Computed values

AlBeGaO6Ti (space group Cm) by DFT (PBEsol) => density 4.49 g/cc, decomposition energy ΔEd (compound minus competing phases) 69 meV atom⁻¹
B3Cu2Ti2 (space group Cmcm) by r2SCAN meta-GGA => density 6.07 g/cc, decomposition energy ΔEd (compound minus competing phases) 32 meV atom⁻¹, cohesive energy per atom 5.82 eV/atom, total DOS at the Fermi energy 0.26 per eV per atom
CsKS (space group F-43m) by r2SCAN+rVV10 => density 3.23 g/cc, decomposition energy ΔEd (compound minus competing phases) 211 meV atom⁻¹, cohesive energy per atom 2.69 eV/atom
Cs2LiScF6 (space group Fm-3m) by r2SCAN meta-GGA => density 4.44 g/cc, decomposition energy ΔEd (compound minus competing phases) 36 meV atom⁻¹, cohesive energy per atom 4.77 eV/atom
Ca3In4La (space group R-3m) by r2SCAN meta-GGA => density 5.13 g/cc, decomposition energy ΔEd (compound minus competing phases) 5 meV atom⁻¹, cohesive energy per atom 3.07 eV/atom, total DOS at the Fermi energy 0.54 per eV per atom
Mg2N (space group R-3m) by optB86b-vdW => density 2.25 g/cc, decomposition energy ΔEd (compound minus competing phases) 147 meV atom⁻¹, total DOS at the Fermi energy 0.28 per eV per atom
Ge3Mo2 (space group P-4c2) by r2SCAN meta-GGA => density 8.14 g/cc, cohesive energy per atom 4.50 eV/atom, total DOS at the Fermi energy 0.379 per eV per atom
Co2Fe2Ge3Li2Ti3 (space group Imm2) by r2SCAN+rVV10 => density 7.02 g/cc, cohesive energy per atom 4.56 eV/atom